Relaxed structures from a DFT study of these cases:
- an O vacancy with added 2 F near the interface of monoclinic HfO2(001) on amorphous SiO2
- an O vacancy near the interface of monoclinic HfO2(001) on amorphous SiO2

They can include metastable forms and reference structures, such as a clean host or a free molecule. Learned potentials proposed many of the starting structures, and made any amorphous part.

A periodic cell (F2Hf50O177Si39), relaxed in r2SCAN:
268
Lattice="11.4649 0 0 0.1224 11.5557 0 0 0 26.6217" pbc="T T T"
O 0.538 4.075 0.045
O 10.513 1.833 0.079
O 2.893 8.627 0.105
O 7.937 8.835 0.118
O 3.464 11.305 0.092
O 1.174 6.726 0.187
O 6.131 4.153 0.282
O 2.784 2.28 0.5
O 9.66 5.293 0.539
O 0.6 9.308 0.501
O 7.458 0.242 0.607
Hf 5.684 11.392 0.688
O 5.456 6.964 0.842
Hf 3.534 6.763 0.984
Hf 10.008 9.017 0.962
Hf 0.79 2.229 1.212
Hf 7.745 4.502 1.209
Hf 9.132 0.8 1.366
Hf 4.724 3.178 1.378
Hf 0.142 5.582 1.575
Hf 2.43 10.087 1.56
O 3.589 4.865 1.739
Hf 6.833 7.989 1.694
O 1.212 0.31 1.769
O 8.314 2.704 1.768
O 5.831 9.704 1.877
O 10.647 7.359 1.991
O 5.484 1.436 2.361
O 10.145 10.699 2.37
O 0.923 3.773 2.535
O 7.764 6.157 2.458
O 3.319 8.351 2.59
O 10.829 1.75 2.726
O 8.633 8.678 2.715
O 6.298 4.015 2.801
O 1.7 6.281 2.804
O 3.869 10.954 2.795
O 8.184 0.596 3.237
O 3.559 2.845 3.242
O 10.354 5.133 3.236
O 1.255 9.729 3.265
Hf 0.23 0.004 3.642
O 5.965 7.605 3.568
Hf 7.152 2.291 3.669
Hf 2.623 4.608 3.693
Hf 9.507 6.982 3.698
Hf 4.871 9.345 3.789
Hf 3.984 1.036 4.034
Hf 10.871 3.357 4.144
Hf 1.784 7.932 4.133
Hf 8.706 10.343 4.051
Hf 6.322 5.662 4.163
O 1.946 0.776 4.413
O 4.321 5.421 4.439
O 6.688 10.175 4.358
O 8.863 3.055 4.48
O 11.223 7.574 4.565
O 5.879 1.297 5.041
O 10.568 10.56 5.021
O 1.319 3.628 5.097
O 8.239 5.959 5.109
O 3.642 8.233 5.168
O 11.161 1.481 5.33
O 6.61 3.748 5.354
O 2.07 6.067 5.412
O 8.926 8.429 5.392
O 4.385 10.737 5.369
O 8.309 11.423 5.838
O 3.603 2.028 5.91
O 10.499 4.389 5.947
O 1.378 8.974 5.928
O 5.993 6.366 6.106
Hf 1.604 1.724 6.289
Hf 8.48 4.061 6.326
F 6.043 8.78 6.316
Hf 6.345 10.981 6.258
Hf 3.938 6.342 6.381
Hf 10.859 8.619 6.354
Hf 9.917 0.444 6.694
Hf 5.319 2.743 6.708
Hf 7.686 7.341 6.734
Hf 0.777 5.056 6.779
Hf 3.132 9.635 6.751
O 8.979 2.272 7.137
O 4.311 4.495 7.118
O 2.168 11.434 7.057
O 11.339 6.852 7.232
O 6.208 1.05 7.644
F 7.528 9.783 7.63
O 10.863 10.29 7.599
O 1.653 3.344 7.712
O 8.541 5.682 7.723
O 3.986 7.923 7.805
O 0.112 1.286 7.94
O 7.002 3.65 7.976
O 4.893 10.444 7.956
O 2.433 5.904 8.05
O 9.381 8.147 8.056
O 8.869 0.147 8.54
O 1.998 9.286 8.508
O 4.288 2.424 8.552
O 11.137 4.693 8.603
O 6.665 7.12 8.602
Hf 7.898 1.897 8.9
Hf 1.054 11.089 8.872
Hf 3.31 4.197 8.974
Hf 10.23 6.508 9.075
Hf 5.605 8.791 9.061
Hf 4.697 0.585 9.288
Hf 9.237 9.85 9.315
Hf 0.147 2.891 9.363
Hf 7.088 5.238 9.389
Hf 2.465 7.543 9.456
O 2.7 0.215 9.678
O 5.091 4.941 9.833
O 9.625 2.441 9.877
O 0.518 7.088 9.931
O 7.344 9.345 9.969
O 11.157 10.114 10.143
O 6.58 0.836 10.241
O 2.008 3.167 10.3
O 8.938 5.335 10.329
O 4.412 7.755 10.409
O 0.448 0.97 10.526
O 7.293 3.312 10.514
O 2.833 5.595 10.647
O 5.105 10.245 10.574
O 9.673 7.841 10.79
O 4.301 1.611 11.068
O 2.074 8.859 11.111
O 8.91 10.961 11.126
O 11.241 3.878 11.251
Hf 2.29 1.21 11.521
O 6.709 6.184 11.511
Hf 9.191 3.639 11.57
Hf 4.708 5.906 11.643
Hf 11.539 8.235 11.722
Hf 7.048 10.418 11.713
Hf 6.118 2.184 11.779
Hf 10.709 11.531 11.788
Hf 3.793 9.493 11.938
Hf 1.534 4.591 12.036
Hf 8.404 7.052 12.449
O 3.012 11.179 12.405
O 4.995 3.86 12.468
O 1.45 6.862 12.559
O 7.617 8.816 12.605
O 10.986 9.845 12.681
O 9.619 1.658 12.778
O 2.527 2.889 12.844
O 7.188 0.678 12.895
O 7.598 3.086 13.028
O 3.983 7.715 13.005
O 0.652 0.651 13.125
O 9.357 4.967 13.061
O 5.428 10.497 13.141
O 3.28 5.388 13.283
O 10.486 7.098 13.254
Si 3.985 3.11 13.538
O 4.771 1.608 13.605
Si 8.239 1.721 13.641
Si 2.696 6.877 13.592
O 0.465 4.78 13.669
Si 10.577 5.584 13.962
Si 5.004 0.066 14.266
O 1.57 9.812 14.251
O 8.071 6.857 14.425
Si 0.787 11.279 14.441
O 10.744 11.008 15.029
O 3.888 3.53 15.051
O 2.27 7.398 15.068
O 3.889 11.074 15.103
O 8.191 1.697 15.265
O 6.116 0.266 15.408
Si 1.575 8.793 15.531
O 10.377 5.346 15.557
O 8.922 9.101 15.57
O 1.462 0.404 15.705
Si 8.218 7.64 15.809
O 11.492 8.636 15.947
Si 10.317 9.77 15.999
Si 6.886 1.407 16.237
Si 2.847 11.134 16.317
O 5.999 2.764 16.435
Si 4.602 3.602 16.485
O 6.757 7.821 16.452
O 2.406 9.6 16.68
O 4.777 5.179 16.774
O 9.05 6.904 17.021
Si 10.259 5.837 17.093
O 3.527 2.982 17.509
O 10.223 10.34 17.493
O 3.356 0.329 17.587
O 0.18 6.536 17.554
O 7.214 0.802 17.7
O 4.562 7.731 17.684
Si 6.077 8.334 17.806
Si 4.214 6.161 17.94
O 6.329 9.92 17.851
O 2.639 5.977 18.143
O 10.015 4.686 18.252
Si 3.062 1.716 18.381
O 1.489 1.765 18.713
Si 7.036 11.099 18.707
Si 1.216 6.363 18.775
Si 10.065 10.597 19.066
O 6.648 7.738 19.218
O 5.008 5.673 19.262
O 10.748 0.386 19.442
O 8.468 10.704 19.375
O 1.341 7.73 19.608
O 3.975 1.752 19.697
Si 10.716 4.393 19.718
O 0.665 5.187 19.739
Si 0.379 1.487 19.865
O 10.755 9.393 19.91
O 5.941 11.396 19.856
O 11.002 2.843 20.033
Si 6.156 6.459 20.076
O 7.407 5.492 20.346
O 1.825 10.142 20.444
Si 0.738 8.928 20.482
Si 4.822 0.801 20.682
O 9.813 4.891 20.968
O 1.186 1.012 21.211
O 5.848 1.722 21.51
O 5.472 6.836 21.507
O 3.685 0.003 21.555
Si 8.34 5.031 21.581
Si 2.203 11.248 21.585
O 5.222 4.201 21.978
O 0.571 8.477 22.036
O 7.753 3.605 22.152
Si 6.251 3.01 22.373
Si 5.035 5.7 22.575
O 8.306 6.188 22.74
O 1.724 10.609 23.02
O 3.546 5.839 23.119
Si 0.762 9.325 23.4
O 6.064 2.485 23.904
O 6 5.801 23.873
O 10.784 9.792 23.938
Si 7.384 6.584 24.029
O 10.138 0.686 24.309
O 7.1 8.147 24.281
O 11.279 2.964 24.396
O 1.699 4.723 24.366
O 8.284 10.39 24.488
O 3.543 1.407 24.58
Si 3.22 5.182 24.575
O 1.359 8.402 24.587
O 10.679 5.467 24.752
Si 9.814 10.75 24.784
Si 4.808 2.422 24.899
O 4.116 3.871 24.927
Si 0.331 4.35 25.058
Si 11.115 1.59 25.183
Si 7.274 9.406 25.301
O 8.123 6.004 25.361
O 1.139 1.028 25.651
O 3.48 6.216 25.731
O 5.942 10.194 25.713
Si 9.683 6.201 25.786
Si 2.77 1.068 25.969
O 10.133 7.715 25.99
Si 1.397 8.213 26.187
O 5.22 1.815 26.367
O 9.982 10.759 26.401

A periodic cell (F2Hf50O177Si39), relaxed in r2SCAN:
268
Lattice="11.4649 0 0 0.1224 11.5557 0 0 0 26.6217" pbc="T T T"
O 0.531 4.071 0.043
O 10.485 1.829 0.096
O 2.881 8.64 0.071
O 7.951 8.843 0.117
O 3.444 11.315 0.072
O 1.175 6.723 0.201
O 6.155 4.164 0.295
O 2.777 2.29 0.506
O 9.658 5.287 0.536
O 0.59 9.302 0.5
O 7.446 0.261 0.611
O 5.477 7.036 0.708
Hf 5.672 11.405 0.697
Hf 3.572 6.79 0.931
Hf 10.002 9.011 0.974
Hf 0.777 2.228 1.212
Hf 7.765 4.489 1.231
Hf 9.121 0.774 1.393
Hf 4.726 3.199 1.377
Hf 2.404 10.096 1.53
Hf 0.147 5.574 1.579
O 3.63 4.917 1.749
Hf 6.839 7.979 1.672
O 1.186 0.306 1.761
O 8.309 2.68 1.809
O 5.902 9.736 1.907
O 10.642 7.348 1.999
O 5.478 1.457 2.361
O 10.132 10.683 2.394
O 0.928 3.765 2.536
O 7.759 6.16 2.458
O 3.297 8.357 2.545
O 10.815 1.742 2.732
O 8.626 8.656 2.729
O 3.88 10.973 2.731
O 6.307 4.024 2.816
O 1.679 6.27 2.826
O 3.553 2.867 3.218
O 10.341 5.106 3.231
O 8.124 0.534 3.276
O 1.261 9.739 3.267
O 5.87 7.559 3.462
Hf 0.215 0 3.648
Hf 7.16 2.298 3.67
Hf 2.633 4.63 3.701
Hf 9.518 6.96 3.707
Hf 4.842 9.349 3.725
Hf 3.963 1.061 4.003
Hf 1.784 7.933 4.124
Hf 8.671 10.286 4.099
Hf 10.883 3.345 4.153
Hf 6.332 5.689 4.169
O 1.945 0.798 4.381
O 8.874 3.01 4.498
O 4.346 5.379 4.488
O 6.658 9.962 4.513
O 11.242 7.556 4.56
O 5.882 1.284 5.025
O 10.544 10.54 5.034
O 1.331 3.636 5.092
O 8.245 5.898 5.113
O 3.664 8.257 5.137
O 11.169 1.454 5.332
O 4.363 10.749 5.302
O 6.617 3.763 5.378
O 2.089 6.081 5.416
O 8.96 8.358 5.385
O 3.62 2.046 5.892
O 1.383 8.964 5.918
O 8.275 11.286 5.921
O 10.518 4.361 5.958
O 5.993 6.649 6.034
Hf 6.254 11.092 6.224
Hf 1.61 1.732 6.288
Hf 8.503 4 6.348
Hf 3.949 6.368 6.382
Hf 10.872 8.605 6.353
Hf 9.918 0.394 6.712
Hf 5.317 2.785 6.743
Hf 3.132 9.652 6.73
Hf 0.796 5.049 6.794
Hf 7.789 7.236 6.784
O 2.17 11.442 7.022
O 8.989 2.205 7.134
F 6.847 9.143 7.116
O 4.409 4.563 7.156
O 11.34 6.849 7.238
O 6.222 1.076 7.645
O 10.903 10.262 7.628
O 1.682 3.338 7.699
O 8.615 5.623 7.737
O 4.06 7.974 7.726
O 4.913 10.471 7.848
O 0.112 1.273 7.94
O 7.05 3.62 7.999
O 2.47 5.912 8.04
O 9.351 8.176 8.031
O 8.811 0.042 8.491
O 4.304 2.449 8.549
O 2.047 9.299 8.498
O 11.187 4.687 8.614
O 6.704 7.043 8.649
Hf 7.922 1.853 8.93
Hf 1.105 11.107 8.879
Hf 3.343 4.21 9.008
Hf 10.252 6.492 9.092
Hf 5.627 8.772 9.053
Hf 4.728 0.57 9.287
Hf 0.174 2.872 9.379
Hf 9.382 9.824 9.38
Hf 7.121 5.204 9.464
Hf 2.472 7.546 9.451
O 2.713 0.287 9.618
O 7.397 9.466 9.8
O 9.651 2.398 9.875
O 5.125 4.904 9.867
O 0.548 7.046 9.938
O 6.605 0.823 10.247
O 11.276 10.103 10.177
O 2.03 3.162 10.295
O 9.013 5.3 10.332
O 4.372 7.665 10.298
O 5.022 10.28 10.408
O 0.481 0.966 10.547
O 7.339 3.274 10.542
O 2.864 5.56 10.671
O 9.733 7.858 10.727
O 4.333 1.605 11.058
O 2.14 8.775 11.129
O 8.99 10.99 11.092
O 11.257 3.837 11.256
Hf 2.348 1.164 11.539
O 6.791 6.1 11.514
Hf 9.215 3.613 11.595
Hf 4.761 5.914 11.659
Hf 0.149 8.213 11.728
Hf 6.146 2.141 11.805
Hf 7.145 10.311 11.753
Hf 10.771 11.523 11.829
F 5.953 8.54 11.866
Hf 3.949 9.401 11.912
Hf 1.555 4.546 12.031
O 3.053 11.084 12.308
O 5.047 3.876 12.47
Hf 8.462 7.092 12.5
O 1.449 6.78 12.578
O 8.189 8.998 12.7
O 11.079 9.822 12.682
O 9.675 1.642 12.813
O 2.564 2.862 12.836
O 7.251 0.633 12.892
O 3.959 7.603 13.003
O 7.633 3.044 13.05
O 9.363 4.954 13.077
O 5.464 10.567 13.121
O 0.729 0.633 13.159
O 3.277 5.292 13.324
O 10.509 7.063 13.251
Si 4.004 3.175 13.539
O 4.816 1.652 13.591
Si 2.688 6.79 13.617
Si 8.28 1.68 13.656
O 0.474 4.71 13.676
Si 10.606 5.542 13.962
Si 5.02 0.116 14.255
O 1.612 9.788 14.274
O 8.043 6.879 14.437
Si 0.819 11.245 14.463
O 10.754 10.977 15.003
O 3.904 3.488 15.082
O 2.269 7.349 15.084
O 3.874 11.153 15.065
O 8.22 1.665 15.283
O 6.114 0.28 15.422
Si 1.624 8.77 15.548
O 10.401 5.342 15.562
O 8.959 9.071 15.643
O 1.441 0.349 15.77
Si 8.224 7.627 15.842
O 11.545 8.649 16
Si 10.353 9.768 16.019
Si 6.908 1.402 16.251
Si 2.879 11.123 16.32
O 6.037 2.77 16.459
Si 4.627 3.585 16.506
O 6.76 7.82 16.472
O 2.507 9.565 16.669
O 4.786 5.168 16.783
O 9.03 6.843 17.039
Si 10.266 5.809 17.103
O 3.562 2.968 17.545
O 10.269 10.395 17.493
O 3.39 0.313 17.595
O 0.172 6.53 17.577
O 7.223 0.791 17.716
O 4.563 7.718 17.698
Si 6.073 8.328 17.822
Si 4.215 6.146 17.947
O 6.321 9.915 17.867
O 2.639 5.963 18.142
O 10.04 4.65 18.259
Si 3.086 1.693 18.397
O 1.511 1.736 18.73
Si 7.048 11.086 18.718
Si 1.222 6.356 18.785
Si 10.085 10.602 19.068
O 6.649 7.73 19.231
O 5.005 5.66 19.272
O 8.485 10.681 19.37
O 10.755 0.383 19.493
O 1.365 7.723 19.617
O 3.987 1.718 19.722
Si 10.734 4.38 19.732
O 0.674 5.188 19.759
Si 0.405 1.476 19.889
O 10.773 9.38 19.889
O 5.968 11.377 19.885
O 11.039 2.838 20.064
Si 6.157 6.446 20.079
O 7.407 5.476 20.347
Si 0.748 8.921 20.48
O 1.838 10.134 20.459
Si 4.84 0.774 20.705
O 9.817 4.883 20.972
O 1.216 1.005 21.235
O 5.86 1.704 21.534
O 5.475 6.826 21.511
Si 8.343 5.023 21.583
Si 2.22 11.232 21.604
O 3.828 11.529 21.583
O 5.234 4.189 21.985
O 0.555 8.477 22.034
O 7.764 3.596 22.162
Si 6.263 3 22.382
Si 5.037 5.689 22.575
O 8.297 6.185 22.737
O 1.727 10.592 23.035
O 3.538 5.81 23.099
Si 0.748 9.317 23.401
O 6.071 2.487 23.918
O 5.991 5.808 23.88
O 10.776 9.794 23.95
Si 7.378 6.588 24.027
O 10.122 0.685 24.321
O 7.095 8.151 24.283
O 11.224 2.973 24.405
O 1.696 4.672 24.352
O 8.274 10.396 24.497
O 3.535 1.427 24.579
Si 3.207 5.165 24.555
O 1.329 8.375 24.581
O 10.693 5.487 24.753
Si 9.804 10.749 24.796
Si 4.81 2.428 24.903
O 4.128 3.882 24.947
Si 0.32 4.346 25.056
Si 11.084 1.599 25.196
Si 7.267 9.408 25.307
O 8.128 6.013 25.354
O 1.123 1.064 25.658
O 3.442 6.221 25.697
O 5.936 10.191 25.736
Si 9.684 6.203 25.786
Si 2.757 1.088 25.965
O 10.139 7.714 26.003
Si 1.381 8.203 26.181
O 5.214 1.826 26.374
O 9.973 10.757 26.417

A periodic cell (F2Hf50O177Si39, charge +1, net moment 1 μB), relaxed in r2SCAN:
268
Lattice="11.4649 0 0 0.1224 11.5557 0 0 0 26.6217" pbc="T T T"
O 0.525 4.079 0.042
O 10.476 1.836 0.097
O 2.876 8.648 0.071
O 7.943 8.848 0.115
O 3.436 11.324 0.076
O 1.173 6.734 0.202
O 6.148 4.169 0.299
O 2.775 2.297 0.513
O 9.645 5.296 0.529
O 0.585 9.309 0.499
O 7.44 0.265 0.619
O 5.473 7.036 0.713
Hf 5.667 11.409 0.683
Hf 3.566 6.794 0.917
Hf 9.996 9.017 0.965
Hf 0.772 2.234 1.206
Hf 7.76 4.495 1.23
Hf 9.118 0.779 1.39
Hf 4.716 3.204 1.372
Hf 2.396 10.102 1.527
Hf 0.137 5.581 1.568
Hf 6.831 7.99 1.667
O 1.176 0.311 1.766
O 8.299 2.685 1.815
O 3.618 4.923 1.751
O 5.886 9.741 1.909
O 10.633 7.353 2.001
O 5.471 1.465 2.369
O 10.126 10.69 2.401
O 0.918 3.773 2.535
O 7.752 6.167 2.462
O 3.287 8.361 2.55
O 10.808 1.749 2.735
O 8.617 8.665 2.733
O 3.864 10.977 2.743
O 6.299 4.034 2.819
O 1.663 6.276 2.831
O 3.543 2.87 3.223
O 10.328 5.108 3.229
O 8.119 0.539 3.286
O 1.251 9.742 3.272
O 5.866 7.568 3.468
Hf 0.205 0.002 3.643
Hf 7.149 2.301 3.661
Hf 2.624 4.634 3.691
Hf 9.509 6.963 3.697
Hf 4.831 9.351 3.723
Hf 3.954 1.065 3.999
Hf 10.873 3.349 4.143
Hf 1.775 7.937 4.116
Hf 8.663 10.291 4.097
Hf 6.322 5.695 4.16
O 1.934 0.804 4.387
O 8.864 3.014 4.503
O 4.335 5.388 4.489
O 6.649 9.976 4.514
O 11.232 7.562 4.562
O 5.874 1.288 5.038
O 10.535 10.539 5.044
O 1.319 3.637 5.094
O 8.236 5.897 5.12
O 3.654 8.256 5.146
O 11.154 1.454 5.338
O 4.352 10.747 5.313
O 6.605 3.765 5.38
O 2.076 6.081 5.421
O 8.948 8.357 5.392
O 3.61 2.046 5.9
O 1.374 8.964 5.927
O 8.268 11.281 5.943
O 10.508 4.363 5.963
O 5.984 6.648 6.041
Hf 6.245 11.097 6.22
Hf 1.6 1.735 6.28
Hf 8.495 4.002 6.338
Hf 10.864 8.609 6.343
Hf 3.938 6.37 6.373
Hf 9.914 0.396 6.711
Hf 5.308 2.787 6.734
Hf 3.119 9.655 6.728
Hf 0.788 5.05 6.782
Hf 7.781 7.234 6.774
O 2.154 11.441 7.027
O 8.974 2.204 7.141
F 6.823 9.133 7.104
O 4.391 4.562 7.153
O 11.323 6.847 7.237
O 10.889 10.261 7.643
O 6.216 1.078 7.666
O 1.668 3.345 7.704
O 4.048 7.971 7.743
O 8.605 5.621 7.754
O 0.103 1.276 7.945
O 4.901 10.477 7.865
O 7.036 3.625 7.998
O 2.456 5.921 8.049
O 9.345 8.173 8.044
O 8.819 0.053 8.528
O 2.044 9.304 8.515
O 4.298 2.454 8.554
O 11.171 4.692 8.62
O 6.692 7.046 8.65
Hf 7.91 1.857 8.918
Hf 1.099 11.111 8.878
Hf 3.333 4.217 8.998
Hf 5.62 8.771 9.026
Hf 10.255 6.491 9.075
Hf 4.714 0.584 9.282
Hf 0.173 2.875 9.371
Hf 7.105 5.204 9.445
Hf 9.39 9.818 9.367
Hf 2.482 7.552 9.457
O 2.714 0.288 9.62
O 7.389 9.482 9.765
O 9.639 2.414 9.873
O 5.114 4.913 9.861
O 0.535 7.079 9.938
O 11.27 10.111 10.192
O 6.613 0.787 10.287
O 2.022 3.174 10.297
O 4.397 7.705 10.336
O 8.988 5.356 10.386
O 5.067 10.284 10.441
O 0.476 0.971 10.55
O 7.333 3.272 10.535
O 2.862 5.578 10.673
O 9.71 7.882 10.756
O 4.337 1.613 11.059
O 2.154 8.771 11.149
O 8.976 10.922 11.142
O 11.242 3.848 11.249
Hf 2.346 1.167 11.541
O 6.773 6.098 11.501
Hf 9.214 3.594 11.586
Hf 7.042 10.434 11.63
Hf 4.744 5.909 11.665
Hf 0.174 8.222 11.74
Hf 6.132 2.175 11.821
Hf 10.777 11.52 11.841
Hf 3.964 9.393 11.936
Hf 1.547 4.549 12.024
F 6.048 8.585 11.97
O 3.049 11.076 12.288
Hf 8.511 6.965 12.363
O 5.039 3.895 12.481
O 1.456 6.776 12.59
O 8.269 9.064 12.629
O 11.075 9.82 12.695
O 9.665 1.651 12.798
O 2.556 2.873 12.829
O 7.24 0.667 12.88
O 3.972 7.589 13.012
O 0.734 0.641 13.145
O 7.644 3.07 13.05
O 9.325 5.012 13.052
O 5.463 10.616 13.104
O 10.523 7.063 13.229
O 3.266 5.283 13.337
O 4.801 1.678 13.594
Si 3.982 3.204 13.554
Si 2.691 6.79 13.635
Si 8.275 1.697 13.661
O 0.443 4.688 13.654
Si 10.603 5.551 13.949
Si 5.016 0.145 14.262
O 7.971 7.048 14.282
O 1.617 9.815 14.272
Si 0.835 11.276 14.47
O 10.767 11.026 15
O 3.875 3.489 15.098
O 2.264 7.374 15.085
O 3.884 11.142 15.064
O 8.218 1.685 15.282
O 6.118 0.307 15.414
O 10.374 5.341 15.533
Si 1.615 8.797 15.549
O 8.947 9.138 15.569
Si 8.186 7.708 15.745
O 1.468 0.39 15.757
O 11.528 8.681 15.972
Si 10.342 9.807 16
Si 6.902 1.428 16.258
Si 2.889 11.145 16.326
O 6.033 2.799 16.446
O 6.731 7.886 16.394
Si 4.618 3.609 16.515
O 2.487 9.595 16.675
O 4.771 5.196 16.762
O 8.988 6.88 16.912
Si 10.221 5.847 17.066
O 0.119 6.577 17.545
O 10.228 10.4 17.481
O 3.408 0.344 17.586
O 3.566 2.998 17.564
O 7.204 0.813 17.719
O 4.551 7.742 17.656
Si 6.064 8.344 17.781
Si 4.182 6.178 17.919
O 6.318 9.928 17.859
O 2.599 6.012 18.079
O 9.982 4.7 18.225
Si 3.083 1.715 18.403
O 1.504 1.743 18.709
Si 1.184 6.389 18.744
Si 7.028 11.102 18.721
Si 10.062 10.618 19.061
O 6.646 7.708 19.17
O 4.95 5.687 19.254
O 8.465 10.704 19.371
O 10.742 0.399 19.462
O 1.333 7.744 19.593
O 3.971 1.738 19.733
Si 10.7 4.403 19.688
O 0.643 5.205 19.701
Si 0.386 1.496 19.863
O 10.748 9.397 19.881
O 5.939 11.387 19.878
O 11.012 2.86 20.002
Si 6.131 6.448 20.047
O 7.372 5.466 20.318
O 1.812 10.152 20.449
Si 0.725 8.938 20.471
Si 4.819 0.784 20.711
O 9.792 4.897 20.936
O 1.188 1.027 21.216
O 5.846 1.703 21.541
O 5.465 6.835 21.485
Si 8.32 5.029 21.553
Si 2.191 11.253 21.593
O 3.8 11.544 21.582
O 5.226 4.196 21.977
O 0.538 8.489 22.025
O 7.754 3.603 22.145
Si 6.255 3.007 22.376
Si 5.029 5.701 22.556
O 8.28 6.196 22.704
O 1.694 10.615 23.026
O 3.531 5.816 23.089
Si 0.732 9.328 23.393
O 6.069 2.501 23.916
O 5.98 5.827 23.862
Si 7.373 6.598 24.002
O 10.759 9.792 23.955
O 10.121 0.689 24.321
O 7.098 8.162 24.271
O 11.214 2.983 24.405
O 1.698 4.67 24.352
Si 3.208 5.17 24.545
O 8.262 10.414 24.504
O 3.532 1.436 24.581
O 1.324 8.391 24.576
O 10.698 5.501 24.751
Si 9.796 10.757 24.796
Si 4.809 2.437 24.9
O 4.127 3.891 24.954
Si 0.319 4.354 25.05
Si 11.076 1.61 25.194
O 8.127 6.018 25.327
Si 7.261 9.412 25.299
O 1.117 1.082 25.669
O 3.438 6.23 25.688
O 5.928 10.19 25.736
Si 9.675 6.21 25.774
Si 2.754 1.099 25.965
O 10.133 7.719 26.006
Si 1.376 8.212 26.173
O 5.211 1.831 26.374
O 9.964 10.766 26.421
